crystal	space group	case	theory	ΔV/V [%]
NbCuNa₂O₄	P6̄m2	under 3 GPa	PBE	-5.043
ordered HgSe₀.₅Te₀.₅	R3m	under 3 GPa	PBEsol	-5.523
Nb₃CS₂	P3̄m1	under 12 GPa	PBEsol	-5.298
Sn₂Ag₃Cu₃	P4mm	under 2.5 GPa	PBE	-2.733
CaZrAg2Pb2	P-62m	at 4 GPa	PBE	-5.476
ordered GaTe₀.₅Se₀.₅	P6̄m2	under 1 GPa	PBE+D3(BJ)	-3.150
TlAuCs₂I₆	P4/mmm	under 4 GPa	r2SCAN	-13.71
2H-molybdenum ditelluride	-	under 1 GPa	rev-vdW-DF2	-2.454